1. Bi2CaLi2Na2 in R-3m, rhombohedral: optB88-vdW ΔEf -0.65 eV per atom
2. ordered Cs0.5Rb1.5S in P-4m2, tetragonal: HSE06 ΔEf -1.07 eV per atom